DFT results

Formula	Space group	Method	Result
RbTl2SnBr5	Cmcm	r²SCAN+rVV10	nearest-neighbour bond length d(Sn–Br) 2.78 angstrom; nearest-neighbour bond length d(Tl–Br) 3.05 angstrom; nearest-neighbour bond length d(Rb–Br) 3.34 angstrom
MnAlO4	I41md	r²SCAN+U	nearest-neighbour bond length d(Mn–O) 1.85 angstrom; nearest-neighbour bond length d(Al–O) 1.87 angstrom
KOCN	R3m	DFT (r2SCAN)	nearest-neighbour bond length d(C–N) 1.19 angstrom; nearest-neighbour bond length d(C–O) 1.22 angstrom; nearest-neighbour bond length d(K–N) 2.79 angstrom
Sr2MgAu4Si3	P-4m2	DFT (r2SCAN)	nearest-neighbour bond length d(Au–Si) 2.48 angstrom; nearest-neighbour bond length d(Mg–Au) 2.64 angstrom; nearest-neighbour bond length d(Sr–Si) 3.34 angstrom
NiRu5Ga6	Immm	DFT (r2SCAN)	nearest-neighbour bond length d(Ru–Ga) 2.51 angstrom; nearest-neighbour bond length d(Ni–Ga) 2.60 angstrom
Mg30FeAlO32	P4/mmm	r²SCAN+U	nearest-neighbour bond length d(Al–O) 1.85 angstrom; nearest-neighbour bond length d(Mg–O) 2.01 angstrom; nearest-neighbour bond length d(Fe–O) 2.19 angstrom
CaNi2In9	P6/mmm	DFT (r2SCAN)	nearest-neighbour bond length d(Ni–In) 2.52 angstrom; nearest-neighbour bond length d(Ca–In) 3.76 angstrom
Pu3PbH	Pm-3m	DFT (r2SCAN)	nearest-neighbour bond length d(Pu–H) 2.44 angstrom; nearest-neighbour bond length d(Pu–Pb) 3.45 angstrom
C18H34MgN4O14	P-1	r²SCAN+rVV10	nearest-neighbour bond length d(Mg–O) 2.02 angstrom
Ce2Cu5Zn2	R-3m	DFT (r2SCAN)	Cu–Cu nearest-neighbor distance 2.50 angstrom; nearest-neighbour bond length d(Cu–Zn) 2.56 angstrom; nearest-neighbour bond length d(Ce–Cu) 3.01 angstrom; nearest-neighbour bond length d(Ce–Zn) 3.06 angstrom
Rb2AgAu3I8	C2/c	r²SCAN+rVV10	nearest-neighbour bond length d(Au–I) 2.59 angstrom; nearest-neighbour bond length d(Ag–I) 2.85 angstrom; nearest-neighbour bond length d(Rb–I) 3.69 angstrom
Sr3Ir4Ge4	I-43m	DFT (r2SCAN)	nearest-neighbour bond length d(Ir–Ge) 2.40 angstrom; nearest-neighbour bond length d(Sr–Ge) 3.16 angstrom
LiTlCl4	P-42c	r²SCAN+rVV10	nearest-neighbour bond length d(Li–Cl) 2.34 angstrom; nearest-neighbour bond length d(Tl–Cl) 2.46 angstrom
CeCoSi	P4/nmm	DFT (r2SCAN)	nearest-neighbour bond length d(Co–Si) 2.33 angstrom; nearest-neighbour bond length d(Ce–Co) 2.96 angstrom
GdI2	R3m	r²SCAN+rVV10	nearest-neighbour bond length d(Gd–I) 3.12 angstrom
Hf3Mo2Zn	Cmmm	DFT (r2SCAN)	nearest-neighbour bond length d(Hf–Mo) 2.80 angstrom; nearest-neighbour bond length d(Hf–Zn) 2.89 angstrom